Within transition-state theory with Eckart tunneling on PW6B95-D3(BJ)//ωB97X-D3(BJ), the vapor-phase conversion of VCl₄ to V(CH₃CH(CH₃)O)Cl₃ by protonolysis with CH₃CH(CH₃)OH (byproduct HCl) (remark: the same calculation in ωB97M-V missed its lab check on rates) is found to have a log10 k_HPL at 100 °C (k in cm³/molecule/s) of -16.1, a log10 k_HPL at 200 °C (k in cm³/molecule/s) of -15.8, a log10 k_HPL at 300 °C (k in cm³/molecule/s) of -15.6 and a log10 k_HPL at 400 °C (k in cm³/molecule/s) of -15.5.